Within HSE06+D3, Bi4Te3SeS2 in Cm is found to have an average distance d_avg from Te to the 3 nearest atoms of 3.012 Å and an average distance d_avg from Se to the 3 nearest atoms of 2.845 Å. Within AM05, Ga₅AlP₄Sb₂ in Cm (remark: doubtful: it includes the strain energy of another functional's geometry) is found to have a formation energy from the elements of -0.24 eV per atom. A neutral Zr monovacancy (VZr) (15-fold site) in Zr₃AlS in Cmcm (30-atom cell) was studied in GGA-PBEsol, where its electronic density of states near the Fermi level (within about 0.4 eV) equals 0.703 states/eV per atom. Within PET-OMat-S (machine-learned potential), a Fe₄Co₃(1 0 1) slab in I4/mmm (8.3 Å film) is found to have a surface formation energy of 2.70 J m⁻².